First-principles data

| Compound | Symmetry | Functional | Result |
|---|---|---|---|
| TiNb<sub>3</sub>V<sub>8</sub> | P3m1, No. 156 | r2SCAN meta-GGA | Ti 3d contribution to N(E<sub>F</sub>) in states per eV per Ti atom 1.36; Nb 4d contribution to N(E<sub>F</sub>) in states per eV per Nb atom 0.66; V 3d contribution to N(E<sub>F</sub>) in states per eV per V atom 1.08 |
| Sr4Ru4O11 | P1 | r2SCAN meta-GGA | Sr 4d contribution to N(E<sub>F</sub>) in states per eV per Sr atom 0.026; Ru 4d contribution to N(E<sub>F</sub>) in states per eV per Ru atom 0.56; O 2p contribution to N(E<sub>F</sub>) in states per eV per O atom 0.088 |
| Sc<sub>3</sub>ZrN<sub>3</sub> | I-43m, No. 217 | r2SCAN meta-GGA | Sc 3d contribution to N(E<sub>F</sub>) in states per eV per Sc atom 0.42; Zr 4d contribution to N(E<sub>F</sub>) in states per eV per Zr atom 0.90; N 2p contribution to N(E<sub>F</sub>) in states per eV per N atom 0.052 |
| LaHfRh<sub>2</sub> | P4/mmm, No. 123 | r2SCAN meta-GGA | La 5d contribution to N(E<sub>F</sub>) in states per eV per La atom 1.17; La 4f contribution to N(E<sub>F</sub>) in states per eV per La atom 0.13; Hf 5d contribution to N(E<sub>F</sub>) in states per eV per Hf atom 0.60; Rh 4d contribution to N(E<sub>F</sub>) in states per eV per Rh atom 0.44 |